DFT results

1. InGaZnO4 (amorphous, low density, 4.75 g/cm³), O atom (bonded to 1 In and 3 Ga; 3.86 Å from the defect) at interstitial H (charge -1; as a hydroxyl; nearest metals Ga at 2.5 Å, Zn at 2.7 Å, In at 2.8 Å, In at 3.1 Å and In at 3.1 Å): r2SCAN (remark: not checked against measurements; a learned potential made the glass; metals trap two of the electrons, and in HSE06 such forms are almost never as stable as charge +1; includes a lasting rearrangement of the glass; without the cell's charged background, about 0.2 eV higher per unit of positive charge; with the core hole its sign may differ) initial-state O 1s binding-energy shift (relative to its element's mean in the defect-free film) 0.75 eV, initial-state O 1s binding-energy shift (relative to the same atom without the defect) -0.03 eV